Computed values

r2SCAN meta-GGA run on TaCuGe (Pnma) finished: bulk modulus = 187 GPa
r2SCAN meta-GGA run on Ni2Rh5Pt (I4/mmm, tetragonal) finished: bulk modulus = 254 GPa
r2SCAN+rVV10 run on Ge4Se9 (Pca2_1, orthorhombic) finished: bulk modulus = 14 GPa
r2SCAN meta-GGA run on MnCo2Ni8 (C2/m, monoclinic) finished: bulk modulus = 206 GPa
r2SCAN meta-GGA run on LaY2Mg6 (P6/mmm, hexagonal) finished: bulk modulus = 38 GPa
r2SCAN meta-GGA run on Ca3Cu4Zn4 (I-43m, cubic) finished: bulk modulus = 67 GPa
r2SCAN meta-GGA run on Sc3NiIr2 (Cmmm, orthorhombic) finished: bulk modulus = 155 GPa
r2SCAN+U+rVV10 run on Ni(NO3)2·2H2O (P2_1/c, monoclinic) finished: bulk modulus = 33 GPa